We ran DFT (r2SCAN) on BaSrZn<sub>2</sub>O<sub>2</sub>Se<sub>2</sub> in P3m1 and found that its O c-axis RMS displacement at 298 K is 0.098 Å, its u<sub>rms</sub>,⊥c(O, 298 K) is 0.106 Å, its Se c-axis RMS displacement at 298 K is 0.100 Å and its u<sub>rms</sub>,⊥c(Se, 298 K) is 0.094 Å.
When Ba<sub>2</sub>Ag<sub>2</sub>SbP in P-6m2 is calculated with r²SCAN+rVV10, the Ba c-axis RMS displacement at 298 K is 0.098 Å, the u<sub>rms</sub>,⊥c(Ba, 298 K) is 0.105 Å, the Ag c-axis RMS displacement at 298 K is 0.126 Å, the u<sub>rms</sub>,⊥c(Ag, 298 K) is 0.111 Å, the Sb c-axis RMS displacement at 298 K is 0.129 Å and the u<sub>rms</sub>,⊥c(Sb, 298 K) is 0.088 Å.
We ran r²SCAN+U on Mg<sub>3</sub>Ni<sub>3</sub>MnO<sub>8</sub> in R-3m and found that its Mg c-axis RMS displacement at 298 K is 0.074 Å, its u<sub>rms</sub>,⊥c(Mg, 298 K) is 0.064 Å, its Ni c-axis RMS displacement at 298 K is 0.057 Å, its u<sub>rms</sub>,⊥c(Ni, 298 K) is 0.063 Å, its Mn c-axis RMS displacement at 298 K is 0.051 Å and its u<sub>rms</sub>,⊥c(Mn, 298 K) is 0.051 Å.
When AgCuGaF<sub>6</sub> in C2/c is calculated with DFT (r2SCAN), the u<sub>rms</sub>(Ga) along a at 298 K is 0.104 Å, the root-mean-square displacement of gallium atoms along b at 298 K is 0.099 Å, the Ga c-axis RMS displacement at 298 K is 0.133 Å, the u<sub>rms</sub>(F) along a at 298 K is 0.138 Å, the root-mean-square displacement of fluorine atoms along b at 298 K is 0.136 Å and the F c-axis RMS displacement at 298 K is 0.159 Å.
We ran DFT (r2SCAN) on Mn<sub>5</sub>Fe in Cmmm and found that its u<sub>rms</sub>(Mn) along a at 298 K is 0.085 Å, its root-mean-square displacement of manganese atoms along b at 298 K is 0.081 Å, its Mn c-axis RMS displacement at 298 K is 0.075 Å, its u<sub>rms</sub>(Fe) along a at 298 K is 0.079 Å, its root-mean-square displacement of iron atoms along b at 298 K is 0.075 Å and its Fe c-axis RMS displacement at 298 K is 0.073 Å.
When BaNpO4(OH)·H2O in P-1 is calculated with DFT (r2SCAN), the u<sub>rms</sub>(Ba) along a at 298 K is 0.096 Å, the root-mean-square displacement of barium atoms along b at 298 K is 0.108 Å, the Ba c-axis RMS displacement at 298 K is 0.095 Å, the u<sub>rms</sub>(Np) along a at 298 K is 0.085 Å, the root-mean-square displacement of neptunium atoms along b at 298 K is 0.091 Å and the Np c-axis RMS displacement at 298 K is 0.085 Å.
When Na3AlH6 in P21/c is calculated with DFT (r2SCAN), the u<sub>rms</sub>(Na) along a at 298 K is 0.144 Å, the root-mean-square displacement of sodium atoms along b at 298 K is 0.140 Å, the Na c-axis RMS displacement at 298 K is 0.150 Å, the u<sub>rms</sub>(Al) along a at 298 K is 0.101 Å, the root-mean-square displacement of aluminum atoms along b at 298 K is 0.101 Å and the Al c-axis RMS displacement at 298 K is 0.100 Å.
We ran DFT (r2SCAN) on LiBa<sub>4</sub>CuO<sub>4</sub>(CO<sub>3</sub>)<sub>2</sub> in I-42m and found that its C c-axis RMS displacement at 298 K is 0.091 Å, its u<sub>rms</sub>,⊥c(C, 298 K) is 0.092 Å, its O c-axis RMS displacement at 298 K is 0.125 Å and its u<sub>rms</sub>,⊥c(O, 298 K) is 0.115 Å.
We ran DFT (r2SCAN) on Zr4CuP in P4/mcc and found that its Zr c-axis RMS displacement at 298 K is 0.074 Å, its u<sub>rms</sub>,⊥c(Zr, 298 K) is 0.074 Å, its Cu c-axis RMS displacement at 298 K is 0.086 Å, its u<sub>rms</sub>,⊥c(Cu, 298 K) is 0.081 Å, its P c-axis RMS displacement at 298 K is 0.097 Å and its u<sub>rms</sub>,⊥c(P, 298 K) is 0.073 Å.
We ran r²SCAN+rVV10 on La<sub>2</sub>Te<sub>2</sub>S in Cmc2<sub>1</sub> and found that its u<sub>rms</sub>(La) along a at 298 K is 0.090 Å, its root-mean-square displacement of lanthanum atoms along b at 298 K is 0.102 Å, its La c-axis RMS displacement at 298 K is 0.111 Å, its u<sub>rms</sub>(Te) along a at 298 K is 0.100 Å, its root-mean-square displacement of tellurium atoms along b at 298 K is 0.110 Å and its Te c-axis RMS displacement at 298 K is 0.113 Å.
We ran r²SCAN+U on Y2NiB4O10 in P21/c and found that its u<sub>rms</sub>(Y) along a at 298 K is 0.060 Å, its root-mean-square displacement of yttrium atoms along b at 298 K is 0.056 Å, its Y c-axis RMS displacement at 298 K is 0.053 Å, its u<sub>rms</sub>(Ni) along a at 298 K is 0.056 Å, its root-mean-square displacement of nickel atoms along b at 298 K is 0.066 Å and its Ni c-axis RMS displacement at 298 K is 0.054 Å.
When rhombohedral cadmium titanium oxide is calculated with DFT (r2SCAN), the Cd c-axis RMS displacement at 298 K is 0.083 Å, the u<sub>rms</sub>,⊥c(Cd, 298 K) is 0.079 Å, the Ti c-axis RMS displacement at 298 K is 0.072 Å, the u<sub>rms</sub>,⊥c(Ti, 298 K) is 0.067 Å, the O c-axis RMS displacement at 298 K is 0.086 Å and the u<sub>rms</sub>,⊥c(O, 298 K) is 0.079 Å.